## TaMoS2Se2, nanosheet, uniaxial Δa/a0 = +4%, with a the shortest lattice vector
BEEF-vdW results
remark: doubtful
E_vac − EF: 6.2 eV

## C2H4N4 (P21/c), at 0.5 GPa
GW (G0W0@HSE06) results
computed band gap Eg: 7.9 eV

## hexagonal NbCo2 (P6_3/mmc), +1.6% biaxial strain parallel to (0001), zero out-of-plane strain
r2SCAN meta-GGA results
total magnetic moment per atom: 1.1 μB per atom

## tetragonal BaBiSe2F (P4/nmm), ε_[110] = +1.5%, uniaxial
GW (G0W0@r²SCAN) results
computed band gap Eg: 1.1 eV

## trigonal InGaP2 (P3m1)
GFN1-xTB (tight binding) results
mean atomic volume: 24 A^3/atom

## Pb2Lu2O5 (P4/mmm), on the lattice of Ba2Lu2O5
r2SCAN meta-GGA results
average electron effective mass: 0.30 m_e

## orthorhombic RuCo2CuRh2Al6 (Pmm2)
HSEsol results
mean atomic volume: 12 A^3/atom

## orthorhombic Si4Ge3Sn (Amm2), under 1 GPa
HSE06 hybrid DFT results
computed minimum direct band gap: 0.719 eV

## tetragonal Sr4Cd5La (P4/mmm)
optB88-vdW results
remark: doubtful: it includes the strain energy of another functional's geometry
ΔHf: -0.4 eV per atom

## rhombohedral Ba2BiNbO6 (R3)
HLE17 results
hole effective mass (harmonic mean over directions): 2.352 m_e

## triclinic BiSb3P4Se4 (P1)
r²SCAN+D3(BJ) results
ΔHf: 0.0 eV per atom

## alpha′-CoFe, ε_[001] = -0.8%, uniaxial
mTASK results
computed band gap Eg: 0.0 eV
measured: unstrained CoFe (phase not stated): band gap 0 eV (metallic, no gap)

## tetragonal BaTi2ZrO6 (P4/mmm)
DFT (PBEsol) results
mean atomic volume: 12 A^3/atom

## hexagonal LuCu2Al3 (P6/mmm)
PET-OMat-S (machine-learned potential) results
incompressibility: 98 GPa

## monoclinic Zr4NiPt3Ge4 (Pm), under uniaxial strain of +3% in the [010] direction, other dimensions fixed
DFT (PBEsol) results
computed band gap Eg: 0.0 eV

## hexagonal LiBa2AgP2 (P-6m2)
SOGGA11 results
remark: doubtful
one-third of the trace of the high-frequency dielectric tensor: 9.520
zero-frequency electronic refractive index (directional average): 3.085

## tetragonal SnSi3 (P-4m2)
DFT (PBEsol) results
mean atomic volume: 23 A^3/atom

## PtAlIn (P4/nmm)
PET-OMat-S (machine-learned potential) results
ΔHf: -0.7 eV per atom

## tetragonal Sc5Co4In (P4/mmm)
HSE03 results
total magnetic moment per atom: 0.2 μB per atom

## tetragonal Pb2Mg2SSe3 (P4mm), under 1.5 GPa
WC results
remark: doubtful
average electron effective mass: 0.25 m_e

## monoclinic C18H8N4O2 (C2/m), under 0.5 GPa
SG4 results
hole effective mass (harmonic mean over directions): 1.836 m_e

## orthorhombic divanadium pentoxide (V2O5) (Pmma), lattice parameters set to Ta2O5 values
WC results
DOS within ~0.4 eV of EF: 0.265 states/eV per atom

## monoclinic Sr3Zn6Al3SiGe2 (C2)
DFT (PBEsol) results
ΔHf: -0.4 eV per atom

## BaAl2ZrO6 (R32)
MACE-MPA-0 (machine-learned potential) results
ΔHf: -3.0 eV per atom